First-principles data

Within transition-state theory on rev-vdW-DF2//r2SCAN+rVV10 (no better than guessing on published processes), the initial uptake of bis(tert-butylimido)bis(dimethylamido)molybdenum after the inhibitor (dimethylamino)trimethylsilane (100 Pa; a full layer wherever it stays) on bare Mo(110) versus amorphous SiO2 with 4.1 OH per nm² (precursor at 10 Pa) (remark: this method missed its lab check on sticking probabilities; first steps on ideal surfaces, not a film's selectivity; one patch of a glass that a learned potential made; the limits are for a further step that takes 1 s or no time; the slab has a lower form; this approach missed its lab check on selectivity; uptake on Mo(110) may be too low; uptake on SiO2 is rough) is found to have a lower limit of log10 of the uptake rate on Mo(110) over that on SiO2 (250 °C) of 14.1 and a upper limit of log10 of the uptake rate on Mo(110) over that on SiO2 (250 °C) of 15.2.
Within HSE06-D3(BJ)//r2SCAN+rVV10, dicarbonyl(methylcyclopentadienyl)(nitrosyl)molybdenum adsorbed on AlN(0001) surface terminated by NH₂ on three quarters of the top Al and by NH₃ on the remaining quarter (1.00 nm² of surface per supercell) (remark: not checked against measurements; the polar slab has an unscreened field) is found to have a molecular adsorption energy (negative if bound) of -0.74 eV.
Rhenium substituting for silicon (ReSi) in sinoite (Si₂ON₂) was studied in DFT (r2SCAN) (remark: the spin is unsure), where its local moment on the Re atom (charge +2, in its PAW sphere) equals 0.75 μB, its local moment on the Re atom (charge +1, in its PAW sphere) equals 1.50 μB, its local moment on the Re atom (charge 0, in its PAW sphere) equals 0.79 μB, its local moment on the Re atom (charge -2, in its PAW sphere) equals 0.76 μB and its local moment on the Re atom (charge -4, in its PAW sphere) equals 0.41 μB.
Within rev-vdW-DF2//r2SCAN+rVV10, the reaction 1/2 O2(g) → O(surface) on Si0.5Ge0.5(100)-(2×1), with one H on each dimer atom, after adsorbing 3.3 O per nm² (1.23 nm² cell) (remark: r2SCAN+rVV10 missed its lab check on metals; a rebuilt layer, which a real surface needn't reach; one random arrangement of the alloy) is found to have a mean reaction energy (from zero up to this coverage) of -3.66 eV and a mean reaction energy (from 1.6 per nm² up to this coverage) of -3.82 eV.
The reaction benzotriazole → C6H5N3* (with its ring open) on TiN (100), bare (1.16 nm² of surface per supercell) was studied in RPBE//r2SCAN+rVV10 (remark: r2SCAN+rVV10 missed its lab check on barriers), where its activation barrier (from the adsorbed state) equals 0.29 eV and its transition-state energy (relative to the separated reactants) equals 0.51 eV.
cyclo[C(CH(CH₃)₂)CH₂CH₂CH(CH₃)CH₂CH₂]_ad → cyclo[C(CH(CH₃)₂)CH₂CH₂CH(CH₃)CH₂CH]_ad + H_ad on the (10-11) surface of Ru was studied in harmonic transition-state theory on rev-vdW-DF2 (remark: this method missed its lab check on barriers), where its log10 of the forward rate constant in s⁻¹ (200 °C) equals 13.0, its log10 of the forward rate constant in s⁻¹ (300 °C) equals 13.1, its log10 of the forward rate constant in s⁻¹ (400 °C) equals 13.1 and its log10 of the backward rate constant in s⁻¹ (300 °C, per site at unit coverages) equals 5.6.
An O atom (bonded to C and Si, and to Si of the surface) of intact adsorbed SiMe3(OMe) on dried non-crystalline SiO₂ with strained, surface-exposed Si and free OH at an areal density of 1.4 nm⁻² (0.69 nm⁻² coverage) was studied in r2SCAN+rVV10 (remark: one small patch, and a learned potential made the glass; the surface is metastable, as it has a lower form), where its bond length O-C equals 1.47 Å, its bond length O-Si equals 1.75 Å, its bond length O-Si (to the surface) equals 1.81 Å and its height above the adsorbate-free surface's top heavy atom equals 0.1 Å.
Within transition-state theory on r2SCAN+rVV10, the reaction Ru(dmbd)(CO)3 → RuC9H10O3(NH2)* (in which the surface's Si-N bond parts, with what it took from the surface in brackets; Ru(dmbd)(CO)3 = tricarbonyl(2,3-dimethylbutadiene)ruthenium) on a-Si₃N₄ with 4.3 NH₂/nm² and 4.3 NH/nm² (surface cell area 1.16 nm², p = 10 Pa) (remark: this method missed its lab check on sticking probabilities; its edge-sharing tetrahedra may be unusually reactive; one patch of a glass that a learned potential made; the product can fall back, so it assumes a further step that takes 1 s; the slab has a lower form; with estimated vibrations) is found to have a log10 of the net rate per site in s⁻¹, ignoring competing reactions (150 °C) of -16.1, a log10 of the net rate per site in s⁻¹, ignoring competing reactions (250 °C) of -13.7, a log10 of the net rate per site in s⁻¹, ignoring competing reactions (350 °C) of -12.2 and a log10 of the net rate per site in s⁻¹, ignoring competing reactions (450 °C) of -12.5.
Within RPBE, an individual Ni adatom on the (111) face of nickel is found to have a distance to the nearest Ni atom (at its lowest site) of 2.33 Å, a height above the clean surface's outermost atom (at its lowest site) of 1.82 Å, a Bader charge (at its lowest site) of 0.07 e, a magnitude of its Hirshfeld spin moment (at its lowest site) of 0.89 μB and an energy in the hcp hollow less that in the fcc hollow of 0.009 eV.
The reaction Si-O + H2O → Si-OH + H-O of one molecule with one Si-O bond in CaMgSi₂O₆ (amorphous) (at one 1.62 Å bond picked as typical, with the attacked Si bonded to 4 O, and the leaving O to 1 Si and 2 Ca at angles of 94° and 108° to the bond, at the transition state) was studied in r2SCAN+rVV10 (remark: a learned potential made the glass; other bonds change too; the highest of 2 saddles; a higher saddle may lie on the way), where its Bader charge of the attacked Si equals 3.20 e, its Bader charge of the leaving O equals -1.52 e, its Bader charge of the molecule's O equals -1.32 e and its Bader charge of the transferred H equals 0.64 e.
Within r2SCAN with semicore states, an O atom (bonded to 1 Ga and 2 Zn at 1.79 to 1.93 Å) in a-InGaZnO₄ (no defects, quench #5) (remark: such values missed their lab check; a learned potential made the glass) is found to have a quadrupole coupling C_Q of ¹⁷O of 4.04 MHz.
The reaction H2S(g) → SH* + H* (dissociative adsorption) at the two atoms of one dimer (bare As and bare As) on clean GaAs(001)-β2(2×4) (the dimer is a top one, 2.55 nm² cell) was studied in transition-state theory on RPBE//r2SCAN+rVV10 (remark: r2SCAN+rVV10 missed its lab check on barriers; the saddle may be that of another motion), where its log10 of the rate of crossing the barrier in s⁻¹ (from the gas at 1 Torr, per free site, 400 °C) equals -5.8, its log10 of the rate of crossing the barrier in s⁻¹ (from the gas at 1 Torr, per free site, 550 °C) equals -4.3, its log10 of the rate of crossing the barrier in s⁻¹ (from the gas at 1 Torr, per free site, 700 °C) equals -3.3, its log10 of the rate constant of crossing the barrier in s⁻¹ (from an intermediate, 400 °C) equals 1.8, its log10 of the rate constant of crossing the barrier in s⁻¹ (from an intermediate, 550 °C) equals 3.7 and its log10 of the rate constant of crossing the barrier in s⁻¹ (from an intermediate, 700 °C) equals 5.0.
a zero-bias MIM junction of FE Hf₀.₅Zr₀.₅O₂(001) (Pca2_1) with Mo(110) on both sides (8 cation planes thick, ordered alloy, bcc Mo strained to fit the film, abrupt single-domain model, polarization counted from cubic fluorite, with Nb in place of all the outermost cations and 1/2 O added for each outermost cation at its top interface, at the bottom electrode) was studied in LDA on r2SCAN+rVV10 geometries (remark: the same calculation in r2SCAN+rVV10 missed its lab check; includes any change in the interface's bonding), where its change in the electron barrier on polarization switching (pointing away from the electrode minus toward it) equals 0.20 eV.
Within optB88-vdW//rev-vdW-DF2, the reaction acac* + CH3OH* → Hacac* + CH3O* on Rh(111) (Hacac: acetylacetone (enol), acac: acetylacetonate) (remark: the same calculation in rev-vdW-DF2 missed its lab check; a lower minimum lies just before the saddle) is found to have an activation barrier from the separately adsorbed reactants of 0.22 eV.
Within r2SCAN on r2SCAN+rVV10 geometries, a free-standing (101) film of 8 cation layers cut from polar orthorhombic (Pca21) ZrO2 (polar axis c, with 1 H2O taken up on each face per 37 Å² cell) (remark: not checked against measurements; includes the effect of the field from its faces' net charge; it may have no barrier to the lower form; only metastable) is found to have an excess energy per surface area (mean of both faces, relative to the crystal and free H2O at 0 K) of 1.077 J/m² and an energy relative to the bulk monoclinic (P21/c) phase and free H2O at 0 K of 361.6 meV per cation.
anatase TiO₂ with 7 Ti replaced by Sn in a supercell of 8 formula units (P-42m, one SQS, σ_ij = 0) was studied in HSE06 on r2SCAN+rVV10 geometries (remark: not checked against measurements), where its calculated band gap equals 3.7 eV.
Within B3LYP-D4/C-PCM with no outer waters, the [MoF₄(OH)₂]²⁻ dianion in the aqueous phase (triplet state, octahedral geometry) is found to have a highest harmonic wavenumber of 3755 cm-1.
Within scalar-relativistic r2SCAN, an isolated system of one neutral zinc atom and one neutral antimony atom (lowest-energy state found, ratio of the interatomic potential to the unscreened nuclear repulsion) (remark: not checked against measurements) is found to have a screening function (0.7 Å apart) of 0.0228, a screening function (0.8 Å apart) of 0.0160, a screening function (0.9 Å apart) of 0.0112, a screening function (1 Å apart) of 0.00762, a screening function (1.1 Å apart) of 0.00522 and a screening function (1.2 Å apart) of 0.00361.
Within r2SCAN+rVV10, BuOH adsorbed on bare Cu2O(111) (molecular adsorption, coverage 0.81 nm⁻²) is found to have a shortest bond from adsorbate O to surface Cu of 1.92 Å, a shortest hydrogen bond (O-H···O, from the adsorbate's H to the acceptor) of 1.87 Å, a largest change in C-O bond length on adsorption of 0.030 Å and a largest change in O-H bond length on adsorption of 0.025 Å.
Within HSE06 on r2SCAN geometries, an In atom (bonded to 5 O at 2.08 to 2.18 Å) in amorphous In-Ga-Zn-O (In:Ga:Zn = 1:2:1) (no defects, quench #3) (remark: such values missed their lab check, which had only other elements; a learned potential made the glass) is found to have a quadrupole coupling C_Q of ¹¹⁵In of 303 MHz.
the gas-phase dissociation Mo(NtBu)F → Mo(NtBu) + F was studied in r2SCAN-D4//ωB97X-D3(BJ) (remark: not checked against measurements; a ground state's spin is unsure), where its bond dissociation energy at 0 K equals 6.66 eV.
Within DFT (r2SCAN), wurtzite Al₀.₆₇Sc₀.₃₃N alloyed with Y at 8.33% of the cation sites (film orientation (0001), biaxial strain -1%, one Al₂₈Sc₁₆Y₄N₄₈ SQS, switching path: uniform, via layered hexagonal) (remark: not checked against measurements) is found to have a switching barrier of 299.2 meV per formula unit and an energy of the reversed state relative to the start, with the dopants left in place of 5.1 meV per formula unit.
A surface Ti atom (bonded to H and 8 Si; level with the adsorbate-free surface's top heavy atom) beside intact adsorbed SiH2Cl2 on clean C54-TiSi₂(001) slab (0.64 nm⁻² coverage) was studied in PBEsol ΔSCF on r2SCAN+rVV10 geometries (remark: its lab check passed, but had no case like this; the thin slab distorts; the surface is metastable, as it has a lower form; its calibration, in a metal, may not carry over; at best metastable, as a reacted form is lower), where its core-level Ti 2p3/2 binding energy (from the Fermi level, calibrated to one measured line) equals 453.87 eV.
Within scalar-relativistic LDA, an isolated system of one neutral chlorine atom and one neutral silver atom (lowest potential curve found, separated-atom asymptote set to zero) (remark: not checked against measurements) is found to have an interaction energy (0.25 Å apart) of 8465.8 eV, an interaction energy (0.3 Å apart) of 5635.3 eV, an interaction energy (0.35 Å apart) of 3886.3 eV, an interaction energy (0.4 Å apart) of 2709.9 eV, an interaction energy (0.45 Å apart) of 1946.0 eV and an interaction energy (0.5 Å apart) of 1435.4 eV.